DFT results

PBEsol+D3 predicts that beta-NaGaO2 has a calculated band gap of 2.96 eV.